When holes in Ba₂CdAs₂ (space group Cmc2₁) is calculated with HSE06 + SOC, the thermoelectric power (TEP) at 600 K with doping of 1e+18 per cubic centimetre is 537 μV/K, the thermoelectric power (TEP) at 600 K with doping of 1e+19 per cubic centimetre is 344 μV/K, the thermoelectric power (TEP) at 600 K with doping of 1e+20 per cubic centimetre is 180 μV/K and the thermoelectric power (TEP) at 600 K with doping of 1e+21 per cubic centimetre is 70 μV/K.